Simulation summary

Within r²SCAN+rVV10, a hexagonal boron nitride (0001)/hexagonal cadmium sulfide (10-10) stack, coincidence cell 2 is found to have an ideal work of separation of 0.271 J/m², a minimum interfacial distance of 3.25 Å and an interface dipole (ID) of -0.393 eV.
Within r²SCAN+rVV10 with HSE06 band edges, fcc lead(111) deposited on rhombohedral zinc metatitanate (0001), coincidence cell 3 (remark: this method failed a lab check: a barrier's change between two metals on one substrate) is found to have a barrier height ΦBn of 1.75 eV and a barrier height ΦBp of 3.01 eV.